Computed values

Nb5MoSn2 [P-4m2], -1% biaxial strain in the (001) plane | r²SCAN | mean atomic volume 18.0 Å³/atom